Simulation summary

1. Si4C3Sn (space group R3m), neutral Sn vacancy, 32-atom cell: r²SCAN D(E) averaged from about 0.4 eV below to about 0.4 eV above EF 0.175 states/eV per atom
2. SnVS4 (space group C2/m), 2D sheet, N = 2 layers: rVV10 net magnetization 0.12 μ_B/atom